Relaxed structures from a DFT study of Hf(NEtMe)4 adsorbed on GaN(0001), with NH2 on three in four of the top Ga atoms and NH3 on the rest

They can include metastable forms and reference structures, such as a clean host or a free molecule. Learned potentials proposed many of the starting structures, and made any amorphous part.

A slab (C12Ga48H68HfN64), relaxed in r2SCAN+rVV10 with the first 57 atoms held:
193
Lattice="11.0056 0 0 -5.5028 9.5311 0 0 0 36" pbc="T T F"
H 1.828 0.011 5
H -0.904 1.588 5
H 1.828 3.165 5
H 7.331 3.188 5
H 4.598 4.766 5
H 7.33 6.342 5
H 1.827 6.365 5
H -0.904 7.942 5
H 1.828 9.52 5
N 7.339 0.003 6.02
N 4.586 1.588 5.954
N 10.085 1.588 6.02
N 1.836 3.18 6.02
N 7.339 3.174 6.02
N -0.917 4.766 5.954
N 4.582 4.766 6.02
N -3.667 6.357 6.02
N 1.836 6.351 6.02
N -0.921 7.942 6.02
N 4.586 7.943 5.954
N -3.667 9.528 6.02
Ga 3.708 0.068 6.603
Ga 0.917 1.588 6.64
Ga 6.341 1.589 6.604
Ga 3.708 3.109 6.603
Ga -1.795 3.245 6.604
Ga 0.839 4.766 6.603
Ga 6.42 4.766 6.64
Ga -1.795 6.286 6.603
Ga 3.708 6.422 6.603
Ga 0.917 7.943 6.64
Ga 6.342 7.943 6.603
Ga 3.708 9.463 6.604
N 3.668 0 8.56
N 9.171 0 8.56
N 0.917 1.589 8.56
N 6.42 1.589 8.56
N -1.834 3.177 8.56
N 3.668 3.177 8.56
N 0.917 4.766 8.56
N 6.42 4.766 8.56
N -1.834 6.354 8.56
N 3.668 6.354 8.56
N -4.586 7.943 8.56
N 0.917 7.943 8.56
Ga 1.834 0 9.198
Ga 7.337 0 9.198
Ga -0.917 1.589 9.198
Ga 4.586 1.589 9.198
Ga 1.834 3.177 9.198
Ga 7.337 3.177 9.198
Ga -0.917 4.766 9.198
Ga 4.586 4.766 9.198
Ga -3.668 6.354 9.198
Ga 1.834 6.354 9.198
Ga -0.917 7.943 9.198
Ga 4.586 7.943 9.198
N 1.836 0.004 11.143
N -0.911 1.586 11.138
N 4.587 1.587 11.146
N 1.831 3.172 11.137
N 7.338 3.183 11.137
N -0.918 4.766 11.146
N 4.592 4.764 11.136
N 1.833 6.36 11.137
N 7.334 6.354 11.144
N -0.915 7.94 11.143
N 4.588 7.944 11.145
N 1.83 9.528 11.138
Ga 9.166 0.005 11.782
Ga 0.917 1.587 11.805
Ga 6.428 1.593 11.781
Ga 3.665 3.182 11.778
Ga 9.172 3.169 11.783
Ga 0.924 4.767 11.777
Ga 6.421 4.765 11.801
Ga 3.668 6.349 11.777
Ga -1.838 6.356 11.789
Ga -4.581 7.948 11.79
Ga 0.917 7.943 11.803
Ga -1.833 9.525 11.79
N 9.159 0.005 13.723
N 0.918 1.585 13.745
N 6.433 1.599 13.723
N 3.663 3.184 13.716
N 9.177 3.162 13.726
N 0.927 4.767 13.715
N 6.421 4.764 13.74
N -1.844 6.35 13.742
N 3.668 6.346 13.715
N 0.914 7.942 13.742
N -4.582 7.957 13.741
N -1.825 9.523 13.742
Ga 4.592 1.598 14.284
Ga -0.908 4.756 14.288
Ga 4.574 7.942 14.286
Ga 1.849 0.013 14.409
Ga 7.324 0.001 14.393
Ga 10.095 1.575 14.403
Ga 1.831 3.179 14.393
Ga 7.347 3.188 14.398
Ga 4.586 4.762 14.393
Ga 1.84 6.355 14.39
Ga 7.319 6.355 14.393
Ga -0.913 7.925 14.406
N 7.201 0.069 16.307
N 1.974 0.173 16.31
N 10.107 1.425 16.32
N 4.643 1.691 16.273
N 1.735 3.202 16.307
N 7.477 3.282 16.313
N -0.854 4.678 16.283
N 4.618 4.667 16.308
N 1.905 6.429 16.303
N 7.119 6.396 16.291
N -0.826 7.765 16.309
N 4.481 7.937 16.28
H 4.677 2.697 16.531
H -0.007 4.139 16.548
H 3.594 7.468 16.548
H 5.486 1.193 16.599
H 1.847 2.223 16.587
H -1.718 4.208 16.597
H 5.408 5.252 16.593
H 1.005 6.831 16.578
H 5.278 7.404 16.639
H 4.502 8.919 16.599
H 8.066 0.451 16.683
H 3.794 1.27 16.659
H -0.064 1.881 16.68
H 9.352 1.982 16.712
H 7.385 2.351 16.712
H 2.564 3.649 16.692
H 6.66 3.769 16.675
H 3.817 5.157 16.7
H 1.871 5.493 16.697
H -0.786 5.629 16.655
H -3.591 7.276 16.696
H 1.691 8.65 16.668
H 1.093 0.108 16.808
H 7.6 5.653 16.786
H -1.699 7.553 16.776
H -0.437 8.582 16.769
H -2.882 9.062 16.753
H 5.569 2.928 18.592
H 0.556 7.894 18.587
H 3.092 2.458 18.739
H -2.568 6.03 18.728
H -4.295 7.645 18.704
H 7.168 0.998 18.856
H 2.228 8.02 19.146
H -3.921 9.31 19.115
H 7.873 2.534 19.382
H 1.315 6.513 19.356
C 1.238 7.609 19.399
C -3.856 8.281 19.489
C 7.099 1.795 19.602
C 5.727 2.44 19.567
C -2.256 6.486 19.681
N -2.455 7.928 19.677
N 4.659 1.497 19.827
C 3.355 2.133 19.756
H -1.201 6.24 19.832
H 2.561 1.447 20.089
H 5.682 3.256 20.309
H 3.298 3.017 20.41
H -2.824 5.974 20.473
H 5.252 8.41 20.537
Hf -0.998 9.126 20.544
H 7.305 1.357 20.582
N 0.747 8.106 20.669
C -4.711 8.161 20.751
H 6.318 7.146 21.153
H 2.155 5.754 21.316
H -4.343 8.839 21.524
H 2.628 8.202 21.588
C 1.616 7.813 21.792
C 1.716 6.328 22.134
H 0.726 5.917 22.345
N -1.541 9.409 22.475
H 3.907 1.947 22.552
H -1.872 7.335 22.568
H 1.238 8.358 22.662
H 2.345 6.179 23.015
C 3.846 1.102 23.244
C -1.899 8.216 23.221
H -2.918 8.283 23.631
H 2.852 1.15 23.718
H 5.913 1.265 23.858
H -1.214 8.015 24.055
C 4.921 1.266 24.315
H 4.79 2.21 24.85
H 4.884 0.462 25.052

A slab (C12Ga48H68HfN64), relaxed in r2SCAN+rVV10 with the first 57 atoms held:
193
Lattice="11.0056 0 0 -5.5028 9.5311 0 0 0 36" pbc="T T F"
H 1.828 0.011 5
H -0.904 1.588 5
H 1.828 3.165 5
H 7.331 3.188 5
H 4.598 4.766 5
H 7.33 6.342 5
H 1.827 6.365 5
H -0.904 7.942 5
H 1.828 9.52 5
N 7.339 0.003 6.02
N 4.586 1.588 5.954
N 10.085 1.588 6.02
N 1.836 3.18 6.02
N 7.339 3.174 6.02
N -0.917 4.766 5.954
N 4.582 4.766 6.02
N -3.667 6.357 6.02
N 1.836 6.351 6.02
N -0.921 7.942 6.02
N 4.586 7.943 5.954
N -3.667 9.528 6.02
Ga 3.708 0.068 6.603
Ga 0.917 1.588 6.64
Ga 6.341 1.589 6.604
Ga 3.708 3.109 6.603
Ga -1.795 3.245 6.604
Ga 0.839 4.766 6.603
Ga 6.42 4.766 6.64
Ga -1.795 6.286 6.603
Ga 3.708 6.422 6.603
Ga 0.917 7.943 6.64
Ga 6.342 7.943 6.603
Ga 3.708 9.463 6.604
N 3.668 0 8.56
N 9.171 0 8.56
N 0.917 1.589 8.56
N 6.42 1.589 8.56
N -1.834 3.177 8.56
N 3.668 3.177 8.56
N 0.917 4.766 8.56
N 6.42 4.766 8.56
N -1.834 6.354 8.56
N 3.668 6.354 8.56
N -4.586 7.943 8.56
N 0.917 7.943 8.56
Ga 1.834 0 9.198
Ga 7.337 0 9.198
Ga -0.917 1.589 9.198
Ga 4.586 1.589 9.198
Ga 1.834 3.177 9.198
Ga 7.337 3.177 9.198
Ga -0.917 4.766 9.198
Ga 4.586 4.766 9.198
Ga -3.668 6.354 9.198
Ga 1.834 6.354 9.198
Ga -0.917 7.943 9.198
Ga 4.586 7.943 9.198
N 1.835 0.004 11.144
N -0.912 1.586 11.138
N 4.585 1.587 11.146
N 1.829 3.172 11.136
N 7.337 3.183 11.137
N -0.92 4.766 11.146
N 4.591 4.766 11.136
N 1.832 6.361 11.136
N 7.333 6.355 11.144
N -0.916 7.942 11.144
N 4.587 7.945 11.146
N 1.829 9.529 11.138
Ga 9.164 0.005 11.783
Ga 0.916 1.588 11.805
Ga 6.426 1.594 11.781
Ga 3.664 3.183 11.777
Ga 9.17 3.168 11.782
Ga 0.923 4.768 11.775
Ga 6.42 4.766 11.803
Ga 3.666 6.349 11.777
Ga -1.839 6.358 11.788
Ga -4.582 7.948 11.791
Ga 0.916 7.944 11.804
Ga -1.834 9.527 11.793
N 9.156 0.005 13.725
N 0.915 1.587 13.745
N 6.429 1.603 13.722
N 3.661 3.187 13.714
N 9.173 3.161 13.723
N 0.926 4.769 13.712
N 6.419 4.767 13.742
N 3.665 6.347 13.716
N -1.844 6.353 13.74
N 0.914 7.944 13.743
N -4.585 7.957 13.744
N -1.827 9.526 13.748
Ga 4.59 1.605 14.288
Ga -0.911 4.756 14.278
Ga 4.572 7.942 14.289
Ga 1.843 0.016 14.409
Ga 7.322 0.006 14.394
Ga 10.092 1.576 14.404
Ga 1.831 3.181 14.388
Ga 7.345 3.189 14.4
Ga 4.582 4.765 14.396
Ga 1.837 6.354 14.391
Ga 7.32 6.357 14.394
Ga -0.911 7.929 14.406
N 7.174 0.081 16.305
N 1.982 0.166 16.315
N 10.095 1.415 16.32
N 4.638 1.703 16.28
N 1.718 3.195 16.299
N 7.481 3.272 16.316
N -0.858 4.659 16.265
N 4.618 4.658 16.305
N 1.891 6.439 16.305
N 7.127 6.401 16.293
N -0.848 7.736 16.31
N 4.461 7.93 16.28
H 4.683 2.711 16.536
H -0.009 4.114 16.517
H 3.564 7.469 16.529
H 5.479 1.19 16.594
H 1.84 2.219 16.581
H -1.721 4.185 16.581
H 5.407 5.237 16.601
H 0.98 6.825 16.571
H 4.484 8.912 16.603
H 8.04 0.438 16.701
H 3.78 1.29 16.653
H -0.076 1.864 16.689
H 9.34 1.976 16.706
H 7.367 2.338 16.702
H 2.52 3.663 16.711
H 6.677 3.774 16.684
H 3.822 5.127 16.73
H 1.884 5.513 16.724
H -0.783 5.603 16.651
H -3.657 7.305 16.691
H 5.236 7.387 16.667
H -1.737 7.472 16.716
H 1.626 8.663 16.663
H -2.856 9.046 16.713
H 1.114 0.086 16.834
H 7.644 5.697 16.807
H -0.49 8.531 16.829
H 2.516 7.613 18.555
H 0.401 3.835 18.658
H 6.636 5.104 18.664
H 0.242 6.344 18.781
H 6.365 7.409 18.841
H 2.632 2.723 18.949
H 5.31 4.039 19.058
H 1.317 8.76 19.146
H 3.036 9.206 19.114
H -1.245 5.564 19.34
C 2.337 8.381 19.322
C 5.938 4.837 19.471
C 0.528 4.365 19.615
C -0.183 5.705 19.559
N 5.106 5.99 19.786
C 5.878 7.222 19.812
C 2.592 3.194 19.942
N 1.939 4.492 19.918
H 5.233 8.078 20.031
H 3.628 3.278 20.303
H 7.371 3.462 20.352
H 0.045 3.726 20.376
H -0.099 6.239 20.51
H 2.079 2.496 20.622
Hf 3.215 5.931 20.61
H 6.676 7.215 20.571
N 2.479 7.817 20.65
C 6.732 4.295 20.66
H 8.554 1.016 20.979
H 7.373 5.064 21.094
H 6.057 3.941 21.443
H 1.079 9.089 21.55
C 2.107 8.723 21.718
C 8.543 0.391 21.874
H 9.565 0.055 22.067
N 3.457 5.451 22.566
H 8.225 1.019 22.709
H 2.019 3.957 22.672
H 5.175 6.657 22.66
H 2.092 8.155 22.652
C 4.55 6.043 23.316
C 2.64 4.545 23.355
H 5.2 5.272 23.758
H 1.049 5.926 23.844
H 3.289 3.831 23.889
H 4.203 6.691 24.133
C 1.731 5.246 24.361
H 1.135 4.517 24.915
H 2.302 5.826 25.087

A slab (C12Ga48H68HfN64), relaxed in r2SCAN+rVV10 with the first 57 atoms held:
193
Lattice="11.0056 0 0 -5.5028 9.5311 0 0 0 36" pbc="T T F"
H 1.828 0.011 5
H -0.904 1.588 5
H 1.828 3.165 5
H 7.331 3.188 5
H 4.598 4.766 5
H 7.33 6.342 5
H 1.827 6.365 5
H -0.904 7.942 5
H 1.828 9.52 5
N 7.339 0.003 6.02
N 4.586 1.588 5.954
N 10.085 1.588 6.02
N 1.836 3.18 6.02
N 7.339 3.174 6.02
N -0.917 4.766 5.954
N 4.582 4.766 6.02
N -3.667 6.357 6.02
N 1.836 6.351 6.02
N -0.921 7.942 6.02
N 4.586 7.943 5.954
N -3.667 9.528 6.02
Ga 3.708 0.068 6.603
Ga 0.917 1.588 6.64
Ga 6.341 1.589 6.604
Ga 3.708 3.109 6.603
Ga -1.795 3.245 6.604
Ga 0.839 4.766 6.603
Ga 6.42 4.766 6.64
Ga -1.795 6.286 6.603
Ga 3.708 6.422 6.603
Ga 0.917 7.943 6.64
Ga 6.342 7.943 6.603
Ga 3.708 9.463 6.604
N 3.668 0 8.56
N 9.171 0 8.56
N 0.917 1.589 8.56
N 6.42 1.589 8.56
N -1.834 3.177 8.56
N 3.668 3.177 8.56
N 0.917 4.766 8.56
N 6.42 4.766 8.56
N -1.834 6.354 8.56
N 3.668 6.354 8.56
N -4.586 7.943 8.56
N 0.917 7.943 8.56
Ga 1.834 0 9.198
Ga 7.337 0 9.198
Ga -0.917 1.589 9.198
Ga 4.586 1.589 9.198
Ga 1.834 3.177 9.198
Ga 7.337 3.177 9.198
Ga -0.917 4.766 9.198
Ga 4.586 4.766 9.198
Ga -3.668 6.354 9.198
Ga 1.834 6.354 9.198
Ga -0.917 7.943 9.198
Ga 4.586 7.943 9.198
N 1.835 0.003 11.145
N -0.911 1.586 11.138
N 4.585 1.587 11.145
N 1.83 3.172 11.137
N 7.337 3.183 11.137
N -0.918 4.767 11.146
N 4.592 4.765 11.137
N 1.832 6.359 11.136
N 7.334 6.355 11.144
N -0.916 7.94 11.144
N 4.588 7.944 11.146
N 1.83 9.528 11.136
Ga 9.165 0.004 11.781
Ga 0.917 1.588 11.806
Ga 6.426 1.593 11.779
Ga 3.664 3.182 11.778
Ga 9.172 3.17 11.78
Ga 0.923 4.766 11.779
Ga 6.421 4.767 11.804
Ga 3.667 6.349 11.777
Ga -1.84 6.355 11.791
Ga -4.581 7.946 11.794
Ga 0.917 7.943 11.8
Ga -1.834 9.527 11.79
N 9.157 0.004 13.722
N 0.918 1.586 13.746
N 6.43 1.598 13.719
N 3.661 3.185 13.717
N 9.176 3.163 13.721
N 0.926 4.766 13.719
N 6.423 4.768 13.743
N -1.845 6.35 13.745
N 3.666 6.346 13.714
N 0.917 7.942 13.736
N -4.583 7.954 13.749
N -1.826 9.527 13.743
Ga 4.592 1.603 14.286
Ga -0.91 4.755 14.291
Ga 4.572 7.941 14.287
Ga 1.845 0.014 14.409
Ga 7.322 0 14.392
Ga 10.091 1.576 14.396
Ga 1.831 3.179 14.398
Ga 7.347 3.186 14.391
Ga 4.586 4.763 14.391
Ga 1.838 6.355 14.392
Ga 7.322 6.356 14.41
Ga -0.908 7.93 14.395
N 7.172 0.072 16.302
N 1.988 0.164 16.313
N 10.108 1.421 16.31
N 4.646 1.693 16.28
N 1.735 3.194 16.314
N 7.465 3.276 16.304
N -0.865 4.65 16.281
N 4.624 4.674 16.303
N 1.901 6.436 16.305
N 7.128 6.401 16.313
N -0.847 7.739 16.292
N 4.463 7.941 16.282
H 4.689 2.696 16.543
H -0.019 4.108 16.544
H 3.569 7.479 16.542
H 5.489 1.178 16.588
H 1.855 2.217 16.594
H 6.633 3.752 16.643
H -1.728 4.18 16.6
H 5.415 5.262 16.58
H 0.996 6.834 16.572
H 4.489 8.926 16.593
H 8.029 0.456 16.694
H 3.788 1.277 16.653
H -0.057 1.872 16.662
H 9.361 1.981 16.715
H 7.377 2.342 16.698
H 2.554 3.651 16.707
H 3.823 5.157 16.701
H 1.867 5.502 16.705
H -0.795 5.588 16.679
H -3.659 7.304 16.715
H -1.734 7.45 16.687
H 5.249 7.404 16.657
H 1.645 8.659 16.676
H -2.856 9.036 16.711
H 1.119 0.091 16.831
H 7.64 5.698 16.836
H -0.508 8.535 16.821
H 6.743 4.493 18.627
H 0.015 6.6 18.565
H 8.823 0.733 18.701
H -2.052 7.652 18.831
H 6.617 1.932 18.89
H -0.048 2.042 19.016
H 0.223 4.92 19.022
H 5.158 3.999 19.222
H 5.606 5.718 19.173
H 6.493 0.24 19.38
C 5.983 4.707 19.392
C -0.116 5.893 19.398
C 6.939 1.203 19.638
C 8.451 1.096 19.673
N -1.53 5.808 19.743
C -2.156 7.119 19.79
C -0.466 2.229 20.017
N 9.092 2.349 20.007
H -3.225 7.026 20.002
H 1.829 6.392 20.22
H 8.747 0.324 20.406
H 0.005 3.149 20.395
H 6.545 1.523 20.607
C 0.79 6.319 20.553
H -1.728 7.779 20.56
H -0.132 1.415 20.678
Hf 8.548 4.202 20.662
N 6.558 4.575 20.716
H 0.5 7.295 20.95
H 4.57 6.518 21.032
H 0.737 5.596 21.371
H 4.749 4.077 21.649
C 5.606 4.756 21.794
C 5.089 6.186 21.933
H 5.917 6.874 22.121
N -1.883 4.23 22.606
H -2.136 6.316 22.598
H 6.092 4.457 22.727
H -1.264 2.259 22.789
H 4.385 6.262 22.764
C -1.858 5.512 23.287
C -1.437 3.125 23.436
H -0.854 5.748 23.672
H -0.467 3.374 23.898
H 7.623 2.442 24.086
H -2.558 5.558 24.132
C 8.579 2.732 24.529
H 8.96 1.887 25.107
H 8.397 3.553 25.224

A slab (C12Ga48H68HfN64), relaxed in r2SCAN+rVV10 with the first 57 atoms held:
193
Lattice="11.0056 0 0 -5.5028 9.5311 0 0 0 36" pbc="T T F"
H 1.828 0.011 5
H -0.904 1.588 5
H 1.828 3.165 5
H 7.331 3.188 5
H 4.598 4.766 5
H 7.33 6.342 5
H 1.827 6.365 5
H -0.904 7.942 5
H 1.828 9.52 5
N 7.339 0.003 6.02
N 4.586 1.588 5.954
N 10.085 1.588 6.02
N 1.836 3.18 6.02
N 7.339 3.174 6.02
N -0.917 4.766 5.954
N 4.582 4.766 6.02
N -3.667 6.357 6.02
N 1.836 6.351 6.02
N -0.921 7.942 6.02
N 4.586 7.943 5.954
N -3.667 9.528 6.02
Ga 3.708 0.068 6.603
Ga 0.917 1.588 6.64
Ga 6.341 1.589 6.604
Ga 3.708 3.109 6.603
Ga -1.795 3.245 6.604
Ga 0.839 4.766 6.603
Ga 6.42 4.766 6.64
Ga -1.795 6.286 6.603
Ga 3.708 6.422 6.603
Ga 0.917 7.943 6.64
Ga 6.342 7.943 6.603
Ga 3.708 9.463 6.604
N 3.668 0 8.56
N 9.171 0 8.56
N 0.917 1.589 8.56
N 6.42 1.589 8.56
N -1.834 3.177 8.56
N 3.668 3.177 8.56
N 0.917 4.766 8.56
N 6.42 4.766 8.56
N -1.834 6.354 8.56
N 3.668 6.354 8.56
N -4.586 7.943 8.56
N 0.917 7.943 8.56
Ga 1.834 0 9.198
Ga 7.337 0 9.198
Ga -0.917 1.589 9.198
Ga 4.586 1.589 9.198
Ga 1.834 3.177 9.198
Ga 7.337 3.177 9.198
Ga -0.917 4.766 9.198
Ga 4.586 4.766 9.198
Ga -3.668 6.354 9.198
Ga 1.834 6.354 9.198
Ga -0.917 7.943 9.198
Ga 4.586 7.943 9.198
N 1.835 0.003 11.145
N -0.912 1.585 11.138
N 4.585 1.586 11.146
N 1.829 3.171 11.136
N 7.336 3.183 11.137
N -0.919 4.766 11.146
N 4.591 4.765 11.137
N 1.831 6.36 11.136
N 7.332 6.354 11.143
N -0.915 7.94 11.144
N 4.587 7.944 11.147
N 1.829 9.528 11.137
Ga 9.163 0.004 11.782
Ga 0.917 1.587 11.806
Ga 6.427 1.592 11.781
Ga 3.663 3.182 11.775
Ga 9.171 3.168 11.779
Ga 0.924 4.767 11.777
Ga 6.421 4.766 11.804
Ga 3.665 6.349 11.776
Ga -1.841 6.356 11.79
Ga -4.582 7.946 11.793
Ga 0.916 7.943 11.805
Ga -1.834 9.525 11.792
N 9.153 0.005 13.724
N 0.918 1.585 13.746
N 6.431 1.598 13.722
N 3.659 3.184 13.712
N 9.174 3.16 13.72
N 0.928 4.767 13.714
N 6.421 4.767 13.743
N -1.849 6.349 13.741
N 3.663 6.346 13.714
N 0.914 7.943 13.745
N -4.584 7.953 13.748
N -1.826 9.523 13.746
Ga 4.591 1.603 14.281
Ga -0.91 4.754 14.277
Ga 4.57 7.942 14.285
Ga 1.846 0.012 14.41
Ga 7.321 0.002 14.402
Ga 10.093 1.575 14.397
Ga 1.83 3.179 14.396
Ga 7.346 3.187 14.394
Ga 4.582 4.762 14.385
Ga 1.836 6.355 14.396
Ga 7.32 6.356 14.412
Ga -0.913 7.923 14.406
N 7.173 0.072 16.317
N 1.975 0.165 16.314
N 10.099 1.423 16.314
N 4.633 1.706 16.27
N 1.729 3.198 16.312
N 7.474 3.275 16.309
N -0.86 4.67 16.262
N 4.606 4.676 16.298
N 1.9 6.428 16.311
N 7.117 6.391 16.314
N -0.85 7.722 16.305
N 4.462 7.95 16.274
H 4.677 2.711 16.532
H -0.014 4.131 16.534
H 3.573 7.484 16.543
H 5.467 1.189 16.594
H 3.769 1.294 16.634
H 1.837 2.221 16.595
H -1.726 4.2 16.575
H 5.405 5.255 16.572
H -0.793 5.623 16.63
H 0.998 6.822 16.591
H 4.484 8.935 16.585
H 8.03 0.451 16.713
H -0.08 1.888 16.681
H 9.333 1.975 16.692
H 7.358 2.346 16.706
H 2.553 3.646 16.706
H 6.668 3.779 16.668
H 3.811 5.182 16.68
H 1.871 5.49 16.702
H -3.665 7.28 16.746
H 5.251 7.419 16.65
H -1.745 7.496 16.722
H 1.647 8.655 16.684
H -2.887 9.04 16.742
H 1.095 0.11 16.817
H 7.595 5.665 16.835
H -0.464 8.508 16.814
H 4.26 0.206 18.555
H 5.165 6.22 18.592
H -1.175 3.122 18.713
H 5.27 4.005 18.888
H -1.976 5.418 18.942
H 7.026 3.843 18.969
H 1.877 0.668 19.074
H -0.22 5.426 19.086
H -0.523 8.27 19.247
H 5.557 7.797 19.275
C 5.335 6.758 19.533
C -1.13 9.149 19.478
C 6.108 3.807 19.56
C -1.146 5.105 19.596
C -1.152 3.582 19.703
H 5.993 2.79 19.945
N -2.416 8.746 20.004
C 2.124 0.307 20.087
H 4.385 6.744 20.091
H 4.951 0.243 20.175
H -0.258 3.216 20.211
H 8.979 3.238 20.259
N 6.415 6.188 20.307
H 3.435 1.994 20.51
H -4.318 9.441 20.502
C 6.165 4.81 20.709
C 2.566 1.494 20.94
N -1.28 5.804 20.866
H 1.764 2.233 21.007
Hf -2.887 7.044 21.033
H 5.226 4.754 21.284
H 0.78 5.721 21.325
H 6.962 4.503 21.404
C -0.2 5.525 21.788
H 2.82 1.17 21.951
H -0.194 4.482 22.133
H -1.174 8.415 22.643
H -0.284 6.155 22.674
H 5.225 7.152 22.712
N -3.09 7.589 22.989
H 5.939 5.703 23.423
C -1.912 8.305 23.448
C 5.679 6.745 23.619
H -2.158 9.321 23.795
C -4.102 7.54 24.023
H -1.413 7.785 24.279
H -4.401 8.566 24.298
H 4.933 6.763 24.415
H -3.672 7.101 24.939

The free adsorbate (C12H32HfN4), relaxed in r2SCAN+rVV10:
49
C12H32HfN4
Hf -0.107 0.059 -0.208
C 2.848 -2.351 1.266
C 2.724 -0.983 0.6
N 1.674 -0.902 -0.402
C 2.002 -1.603 -1.63
H 1.91 -2.613 1.761
H 3.082 -3.133 0.542
H 3.641 -2.346 2.016
H 3.69 -0.71 0.145
H 2.522 -0.235 1.373
H 1.2 -1.479 -2.363
H 2.927 -1.213 -2.079
H 2.138 -2.683 -1.483
C 0.628 1.404 3.696
C -0.413 1.435 2.579
N -0.486 0.215 1.793
C -1.012 -0.913 2.538
H 1.622 1.211 3.287
H 0.408 0.628 4.431
H 0.652 2.359 4.223
H -1.401 1.656 3.019
H -0.179 2.265 1.905
H -0.35 -1.235 3.351
H -1.151 -1.776 1.879
H -1.994 -0.683 2.981
C 2.168 2.145 -1.992
C 0.834 2.805 -1.702
N -0.075 1.927 -1.001
C -1.364 2.551 -0.756
H 2.035 1.262 -2.62
H 2.656 1.824 -1.07
H 2.832 2.837 -2.513
H 0.995 3.723 -1.113
H 0.375 3.135 -2.649
H -2.031 1.873 -0.201
H -1.884 2.815 -1.689
H -1.274 3.466 -0.153
C -3.953 -0.708 -1.528
C -2.532 -0.646 -2.086
N -1.506 -1.087 -1.158
C -1.532 -2.516 -0.91
H -4.672 -0.333 -2.26
H -4.034 -0.103 -0.623
H -4.24 -1.73 -1.276
H -2.311 0.384 -2.383
H -2.482 -1.249 -3.007
H -0.654 -2.817 -0.328
H -1.503 -3.084 -1.852
H -2.42 -2.847 -0.353
